Calculated properties

HSE06@PBE run on CsTlPtCl3Br3 (R3m) finished: calculated band gap = 2.7 eV
GGA-PBE run on vanadium selenide (VSe2), nanosheet, isotropic in-plane strain of +0.8% (remark: not the ground state) finished: calculated band gap = 0.0 eV
HSE run on hawleyite (CdS) finished: calculated band gap = 2.2 eV; vs observed: band gap 2.4 eV (sphalerite)
HSE06@PBE run on yttrium aluminum oxide (Y3AlO6) (R3), uniaxial [11-20] strain of -3.6%, laterally clamped finished: calculated band gap = 6.6 eV